Calculated properties

Formula  System  Method  Remark  Result
interstitial hydrogen in low-density amorphous InGaZnO<sub>4</sub> (5.53 g/cm³)  168-atom sample no. 5  DD-PBE0  a learned potential made the glass; the activation energy is too high, to judge by measurements  long-range migration enthalpy E<sub>m</sub> from the ground-state site, q = +1 1.58 eV
H interstitial in amorphous In-Ga-Zn-O (In:Ga:Zn = 1:3:2)  168-atom sample no. 4  HISS  a learned potential made the glass; the activation energy is too high, to judge by measurements; the highest saddle's energy is only estimated  long-range migration enthalpy E<sub>m</sub> from the ground-state site, q = +1 1.34 eV
O-site vacancy in 1:1 In:Ga amorphous oxide (cation atomic ratio)  mean over samples  HISS  a learned potential made the glass; not checked against measurements  long-range migration enthalpy E<sub>m</sub> from the ground-state site, q = +2 1.65 eV
H interstitial in amorphous In-Ga-Zn-O (In:Ga:Zn = 1:2:1)  171-atom sample no. 5  HSE06  a learned potential made the glass; the activation energy is too high, to judge by measurements; the highest saddle's energy is only estimated  long-range migration enthalpy E<sub>m</sub> from the ground-state site, q = +1 1.16 eV
interstitial H in amorphous In-Ga-Zn oxide (In:Ga:Zn = 2:1:2)  161-atom sample no. 7  HSE06 (relaxed in HSE06)  a learned potential made the glass; the activation energy is too high, to judge by measurements  long-range migration enthalpy E<sub>m</sub> from the ground-state site, q = +1 1.41 eV
oxygen vacancy in amorphous In–Ga–Zn–O (In:Ga:Zn = 10:1:1)  177-atom sample no. 3  DD-PBE0  a learned potential made the glass; not checked against measurements; corrected for the glass's own relaxation  long-range migration enthalpy E<sub>m</sub> from the ground-state site, q = +2 1.42 eV
hydrogen interstitial (H_i) in amorphous In-Zn oxide with In:Zn = 1:5  150-atom sample no. 3  DD-PBE0  a learned potential made the glass; the activation energy is too high, to judge by measurements  long-range migration enthalpy E<sub>m</sub> from the ground-state site, q = +1 1.26 eV
oxygen vacancy in amorphous In–Ga–Zn–O (In:Ga:Zn = 2:3:1)  174-atom sample no. 8  r2SCAN  a learned potential made the glass; not checked against measurements; corrected for the glass's own relaxation  long-range migration enthalpy E<sub>m</sub> from the ground-state site, q = +2 1.18 eV
hydrogen interstitial (H_i) in amorphous In-Zn oxide with In:Zn = 1:1  162-atom sample no. 3  HSE06 (relaxed in HSE06)  a learned potential made the glass; the activation energy is too high, to judge by measurements  long-range migration enthalpy E<sub>m</sub> from the ground-state site, q = +1 1.14 eV
H interstitial in amorphous In-Ga-Zn-O (In:Ga:Zn = 4:1:1)  174-atom sample no. 7  HSE06  a learned potential made the glass; the activation energy is too high, to judge by measurements; corrected for the glass's own relaxation  long-range migration enthalpy E<sub>m</sub> from the ground-state site, q = +1 1.14 eV
hydrogen interstitial (H_i) in amorphous Ga-Zn oxide with Ga:Zn = 1:2  156-atom sample no. 5  r2SCAN  a learned potential made the glass; the activation energy is too high, to judge by measurements  long-range migration enthalpy E<sub>m</sub> from the ground-state site, q = +1 1.41 eV
an O vacancy in amorphous Ga-Zn oxide (Ga:Zn = 2:1)  168-atom sample no. 1  HSE06 (relaxed in HSE06)  a learned potential made the glass; not checked against measurements  long-range migration enthalpy E<sub>m</sub> from the ground-state site, q = +2 2.06 eV
O-site vacancy in 3:1 In:Ga amorphous oxide (cation atomic ratio)  180-atom sample no. 3  r2SCAN  a learned potential made the glass; not checked against measurements  long-range migration enthalpy E<sub>m</sub> from the ground-state site, q = +2 1.30 eV
H interstitial in amorphous In-Ga-Zn-O (In:Ga:Zn = 1:3:6)  154-atom sample no. 6  DD-PBE0  a learned potential made the glass; the activation energy is too high, to judge by measurements  long-range migration enthalpy E<sub>m</sub> from the ground-state site, q = +1 1.15 eV
O-site vacancy in 2:1 In:Ga amorphous oxide (cation atomic ratio)  180-atom sample no. 3  HSE06  a learned potential made the glass; not checked against measurements  long-range migration enthalpy E<sub>m</sub> from the ground-state site, q = +2 1.34 eV
interstitial H in amorphous In-Ga-Zn oxide (In:Ga:Zn = 2:1:1)  171-atom sample no. 2  HISS  a learned potential made the glass; the activation energy is too high, to judge by measurements  long-range migration enthalpy E<sub>m</sub> from the ground-state site, q = +1 1.24 eV